formula	symmetry	system	theory	remark	result
low quartz (SiO₂)	-	K–C defect pair (Kᵢ–C(O)), charge +1, spin 1, about C1 symmetry, nucleus: Si with 3 O at 1.59 to 1.63 Å and 1 C at 1.82 Å, 1.82 Å from the atom with the most spin	PBEsol on HSE06 geometries	-	Voronoi atomic spin population ρ 0.039 electrons
HfZrO4	Pc	La on Zr's site next to La on Zr's site, polar orthorhombic phase, Hf and Zr in alternate (001) planes, charge -1, spin 1/2, about C1 symmetry, nucleus: Hf with 7 O at 1.98 to 2.30 Å, 3.97 Å from the atom with the most spin	DFT-HSE06	this charge is never the stable one	Voronoi atomic spin population ρ 0.007 electrons; integrated p spin density inside the atomic PAW sphere 0.002 electrons; d-projected spin magnetization within the atom's PAW sphere 0.003 electrons